Within mBEEF, Ba$_{Rb}$ (next to 3 Bi and 6 K) in Rb$_2$K$_4$SbBi (space group P-6m2, #187) (1 in every 6 substituted) (remark: doubtful: the moment doesn't fit the electron count, so bands are partly filled on this k-mesh) is found to have a total spin magnetic moment of the cell of 0.750 μB and a highest spin moment of any atom of 0.046 μB.

Within WC, Nb$_{Te}$ in double perovskite LaMgNaTeO$_6$ (1 in every 4 substituted) (remark: doubtful: the moment doesn't fit the electron count, so bands are partly filled on this k-mesh) is found to have a total spin magnetic moment of the cell of 0.745 μB and a highest spin moment of any atom of 0.126 μB.

Sn$_{In}$ in Al$_5$InPAs$_5$ (space group P3m1, #156) (1 in every 4 substituted) was studied in PBEsol (remark: doubtful: the moment doesn't fit the electron count, so bands are partly filled on this k-mesh), where its total spin magnetic moment of the cell equals 0.765 μB and its highest spin moment of any atom equals 0.071 μB.

Ge$_{Mg}$ in MgVO$_3$ (magnesium vanadium oxide) (space group Cmcm, #63) (1 in every 8 substituted) was studied in r2SCAN, where its total spin magnetic moment of the cell equals 8 μB and its highest spin moment of any atom equals 0.818 μB.

Within WC, Na substituting for Mo in MgMoN2 (space group P63/mmc) (1 in 8) is found to have a total spin magnetic moment of the cell of 0.937 μB and a highest spin moment of any atom of 0.210 μB.

Within LDA, Sb$_{Cu}$ in Cu$_2$O (copper(I) oxide) (space group Pn-3m, #224) (1 in every 16 substituted) (remark: doubtful) is found to have a total spin magnetic moment of the cell of 0.006 μB.

Li$_{Cd}$ in Mg$_2$CdZn$_2$O$_5$ (magnesium cadmium zinc oxide) (space group I-4m2, #119) (1 in every 5 substituted) was studied in HSE06 (remark: doubtful), where its total spin magnetic moment of the cell equals 1 μB.

Si$_{Ge}$ in MnCo$_2$Ge (manganese cobalt germanide) (space group P4/mmm, #123) (25% Si doping) was studied in HSEsol (remark: doubtful: the cells may differ in a second way, such as a distortion that only some of them made, so their differences needn't come from the stated change), where its total spin magnetic moment of the cell equals 22.76 μB and its highest spin moment of any atom equals 3.592 μB.

Within DD-r2SCANH, neutral Al$_{i}$ in In$_2$GaAl$_3$Sb$_6$ (indium gallium aluminum antimonide) (space group P-4m2, #115) (24-site supercell) (remark: doubtful) is found to have a total spin magnetic moment of the cell of 0.000 μB and a highest spin moment of any atom of 0.000 μB.

Within r2SCAN, Sc$_{Sn}$ in ilmenite cadmium metastannate (1 in every 8 substituted) is found to have a total spin magnetic moment of the cell of 1 μB and a highest spin moment of any atom of 0.118 μB.

Within r2SCAN, W substituting for Ta (site 2 of 2) in LaLuTa2O8 (space group P2) (1 in 4) is found to have a total spin magnetic moment of the cell of 1 μB and a highest spin moment of any atom of 0.694 μB.

Within r2SCAN, Cd$_{Tl}$ (6-fold site) in NaAgTl$_2$F$_6$ (sodium silver thallium fluoride) (space group R3, #146) (1 in every 6 substituted) is found to have a total spin magnetic moment of the cell of 1 μB and a highest spin moment of any atom of 0.591 μB.

Ag substituting for Si in B20 CoSi (space group P213) (6.25% Ag) was studied in LDA (remark: doubtful: the moment doesn't fit the electron count, so bands are partly filled on this k-mesh), where its total spin magnetic moment of the cell equals 1.724 μB and its highest spin moment of any atom equals 0.196 μB.

Neutral Cr$_{Ti}$ in Cr$_2$TiO$_4$ (chromium titanium oxide) (space group Fddd, #70) (28-site supercell) was studied in PBEsol, where its total spin magnetic moment of the cell equals 2 μB and its highest spin moment of any atom equals 2.841 μB.

Li$_{Ge}$ in monoclinic indium germanate (1 in every 6 substituted) was studied in r2SCAN+rVV10, where its total spin magnetic moment of the cell equals 3 μB and its highest spin moment of any atom equals 0.838 μB.

Zn$_{Cr}$ in Ba$_2$CrNbO$_6$ (barium chromium niobium oxide) (space group Fm-3m, #225) (1 in every 4 substituted) was studied in r2SCAN (remark: not the ground state), where its total spin magnetic moment of the cell equals 8 μB and its highest spin moment of any atom equals 2.334 μB.